Computed values

Compound; System; Method; Remark; Ionisation energy (from the bulk band edge, mean of both faces) [eV]
free-standing β-Ga2O3 (-201) slab (C2/m phase) with 6 cation layers; indexed on a 12.2 × 3.0 × 5.8 Å cell, 2×1 cell, with 1 × (O replaced by 2 F) on each face per 45 Å² cell; one-shot HSE06 on r²SCAN+rVV10 orbitals and geometries; "this method missed its lab check; the k-mesh can miss a band edge"; 10.41